| crystal | space group | method | result |
|---|---|---|---|
| InAl4N3As2 | I-4m2 | PET-OMAD-S (machine-learned potential) | volume 15.2 Å3/atom |
| tetragonal Ba2Mn3As2O2 | No. 119 | PBEsol+U+SOC | net magnetization 0.55 μB/atom |